{"compound": "CH3C(C)CHC(CH3)CH2O* dissociation to CH3C(C)CHC(CH3)CHO* + H* at the (10-11) surface of ruthenium", "method": "harmonic transition-state theory on optB88-vdW//rev-vdW-DF2", "remark": "the same calculation in rev-vdW-DF2 missed its lab check on barriers", "log10 of the forward rate constant in s⁻¹ (200 °C)": 7.8, "log10 of the forward rate constant in s⁻¹ (300 °C)": 8.8, "log10 of the forward rate constant in s⁻¹ (400 °C)": 9.5, "log10 of the backward rate constant in s⁻¹ (300 °C, per site at unit coverages)": 1.3}